Calculated properties

Q: What does r²SCAN on r²SCAN+rVV10 geometries give for reacted Hf(MeCp)2Me(OMe) (split into C13H17HfO (on Ru) and CH3 (on Ru)) on clean Ru(0001) (coverage 0.63 × 10¹⁴ cm⁻²) (remark: other products may be lower)?
A: The work function with the adsorbate is 3.47 eV.

Q: What does r²SCAN on r²SCAN+rVV10 geometries give for reacted MeSO3H (split into CH3O3S (on Mo) and H (on O)) on 0.5 ML O(3-fold hollow)/Mo(110)-(2×1) (coverage 0.89 × 10¹⁴ cm⁻²) (remark: other products may be lower)?
A: The work function with the adsorbate is 4.20 eV.

Task: estimate the r²SCAN on r²SCAN+rVV10 geometries result for reacted TiBr4 (split into Br3Ti (on Al and Ru) and Br (on Ru)) on clean RuAl(110) (coverage 1.00 × 10¹⁴ cm⁻²) (remark: other products may be lower).
Answer: work function with the adsorbate 4.72 eV